Calculated properties

Formula & Symmetry & Theory & Remark & Result \\
\hline
La$_{3}$Sb$_{4}$Y & Cmmm & HSE06 & - & mean atomic volume 33.6 A^3/atom \\
CaMg2CdO4 & Cmmm & PBEsol & - & G$_{Hill}$ 76.75 GPa; E$_{Hill}$ 194.5 GPa; highest Γ-point phonon frequency of the simulation cell 563.6 1/cm; alloy formation enthalpy from the Cmmm parent compounds Mg$_{3}$CdO$_{4}$ and Ca$_{3}$CdO$_{4}$ 92.59 meV/atom; Poisson's ratio (Voigt–Reuss–Hill average) 0.267; polycrystalline longitudinal sound velocity 7.136 km s⁻¹ \\
Ir2Ni2GeSi & P4mm & HSE06 & - & density of electronic states g(E) within roughly 0.2 eV on either side of the Fermi level 0.583 states/eV per atom \\
InAl3Se4 & P63mc & HSE06+D3(BJ) & without LO-TO splitting & highest-frequency Γ mode without LO–TO splitting 472 1/cm \\